DFT results

- SnSi4O9 (space group C2): WC (remark: doubtful: it includes the strain energy of another functional's geometry) enthalpy of formation -2.49 eV per atom
- HgN$_{2}$ (space group C2/m): DFT-r2SCAN enthalpy of formation 0.06 eV per atom
- IrPdGe (space group P4/nmm): DFT (LDA) enthalpy of formation -0.24 eV per atom
- In$_{2}$Al$_{2}$PAs$_{3}$ (space group C2/m): DFT-r2SCAN enthalpy of formation -0.19 eV per atom
- YSrSi$_{4}$ (space group I-4m2): r²SCAN+SOC enthalpy of formation -0.50 eV per atom
- Al$_{2}$HfTi$_{3}$C$_{2}$ (space group P3m1): r²SCAN+D3(BJ)-ATM+SOC enthalpy of formation -0.80 eV per atom
- LaGaAl3 (space group I4mm): PBEsol+D3(BJ) enthalpy of formation -0.42 eV per atom
- Mo$_{2}$WTiSi$_{8}$ (space group Pmmm): PET-OMat-S (machine-learned potential) enthalpy of formation -0.43 eV per atom
- VZrC (space group C2/m): r²SCAN+SOC enthalpy of formation -0.61 eV per atom
- MoVGe$_{4}$ (space group C2/m): r²SCAN+SOC enthalpy of formation -0.09 eV per atom
- HfTi2Pt4As4 (space group I-42m): DFT-PBEsol enthalpy of formation -0.73 eV per atom
- ScSeH (space group P-6m2): DFT (LDA) enthalpy of formation -1.44 eV per atom
- Ti3Al (space group P63/mmc): DFT-r2SCAN enthalpy of formation -0.31 eV per atom; vs measured: formation enthalpy = -0.255 eV/atom (298 K)
- Ga$_{2}$In$_{3}$N$_{5}$ (space group R3m): DFT-HSE06 (remark: doubtful: it includes the strain energy of another functional's geometry) enthalpy of formation -0.09 eV per atom
- AlGaB$_{2}$N$_{4}$ (space group Amm2): OFR2 enthalpy of formation -0.91 eV per atom
- ScNi4Cd (space group F-43m): N12 enthalpy of formation -0.38 eV per atom